Within r2SCAN+rVV10, ordered GeSe0.5Te0.5 (space group #6) is found to have an energy relative to the R3m ordering with 40% unlike pairs of 2.131 meV/atom.

NaBiS2 (sodium bismuth sulfide) (space group #160) (R3m ordering, 55% unlike pairs) was studied in DFT-r2SCAN, where its energy relative to the R3m ordering with 40% unlike pairs equals 20.75 meV/atom.